Simulation summary

[r²SCAN] Cl at the Σ11 (113)[1-10] symmetric tilt grain boundary in fcc Cu, 1.18 solute atoms per nm² (remark: this method missed its lab check): segregation energy from its most stable site in bulk Cu (negative if bound) (most stable site) = -0.51 eV